Crystal & Space group & Case & Functional & Lattice parameter a [angstrom] & Lattice parameter b [angstrom] & c lattice constant [angstrom] & Density [g/cm3] & Mean nearest-neighbour (NN) spacing [angstrom] & Smallest first-neighbour distance of sulfur [angstrom] \\
\hline
Sr$_{2}$Sb$_{2}$O$_{2}$S$_{3}$ & C2/m & biaxially strained by -1.2% in the (001) plane & r2SCAN & 12.85 & 3.858 & 9.469 & 4.665 & 2.318 & 2.692 \\